A P substitutional on N (PN) in sinoite (disilicon dinitride oxide) was studied in DD-RSH-CAM (remark: this charge state isn't settled), where its P–Si nearest-neighbour bond length for charge -4 equals 2.14 Å and its P displacement from the ideal lattice site, charge state -4 equals 2.34 Å.